1. Tl2Al2Sb2O7 (P-3m1), (0001) surface: DD-RSH-CAM, with the vacuum from r2SCAN ionisation energy by DD-RSH-CAM 6.32 eV, electron affinity by DD-RSH-CAM 1.12 eV